Simulation summary

Compound & Symmetry & Method & Remark & Result \\
\hline
ordered SnSe₀.₅Te₀.₅ & R-3m & GGA-PBEsol & - & V/N 29 A^3/atom \\
Pt7Sb & Fm-3m & r²SCAN+SOC & doubtful & N(E) within ~0.2 eV of E_F 0.897 states/eV per atom \\